1. MgTaCo2 (P4/mmm): DFT-PBEsol density of states within about 0.2 eV of the Fermi level 0.766 states/eV per atom, mean Fermi velocity 2.772 10⁵ m/s, spin polarisation near the Fermi level 18.13 %, largest spin moment on one atom 0.313 μB
2. Be2CdZn3Te6 (P3m1, trigonal), +4.5% shear strain between [1-100] and [11-20]: DFT-PBEsol lowest optical phonon at the zone centre (negative if imaginary) 24.34 cm⁻¹
3. HfTaPtSe6 (P3m1, trigonal): r2SCAN+rVV10 formation energy -0.9 eV per atom
4. Cd2Hg2SSeTe2 (Cmm2, orthorhombic): DFT-HSE06 calculated band gap 0.6 eV
5. Hf2Ta2Al3 (P6/mmm): PET-OMat-S (machine-learned potential) shear modulus (Hill average) 88.95 GPa, Young's modulus (Hill average) 220.3 GPa, elastic constant C11 277.1 GPa, elastic constant C12 88.64 GPa, elastic constant C13 73.91 GPa, elastic constant C33 240.7 GPa
6. NaLi2AuI4 (I-42m, tetragonal): WC (remark: without LO-TO splitting) highest zone-center phonon frequency 312 cm⁻¹
7. PbSnTeSe (P21/m, monoclinic), +3.6% shear strain between [100] and [010]: DFT-HSE06 calculated band gap 0.5 eV
8. ScTi2PtN (I4/mcm, tetragonal): DFT-HSE06 (remark: doubtful: the average over energy may be far from the value at the Fermi level itself, and can even change the other way) density of states within about 0.2 eV of the Fermi level 0.216 states/eV per atom
9. Pb3CdTe4 (Pmmm, orthorhombic), -2% biaxial strain in the (001) plane: HISS+SOC calculated band gap 0.0 eV
10. Ta4CN3 (Cmm2, orthorhombic): DFT-r2SCAN resistivity at 300 K 25 μΩ cm
11. BVO4 (I41/amd, tetragonal): PET-MAD-S 1.6 (machine-learned potential) bulk modulus 258 GPa
12. CsAgSi2 (P42/mmc, tetragonal): DFT-r2SCAN formation energy 0.5 eV per atom
13. HfZrSn2Se8 (P-1): vdW-DF2 calculated band gap 0.0 eV
14. VFeSb (F-43m, cubic), +1.5% uniaxial strain along [001]: GW (G₀W₀@PBEsol) calculated smallest direct gap 0.921 eV
15. Hf3S2Se3Te (Cm, monoclinic): GW (G₀W₀@r2SCAN) calculated smallest direct gap 0.880 eV
16. Ti3Se2S4 (C2/m, monoclinic), at 2 GPa: rVV10 (remark: without LO-TO splitting) highest zone-center phonon frequency 350 cm⁻¹